Calculated properties

Crystal; Symmetry; System; Theory; Computed VBM–CBM gap [eV]
Ag2SiTe3; P21/c; (010) surface, 10.9 Å film; HSE; 1.47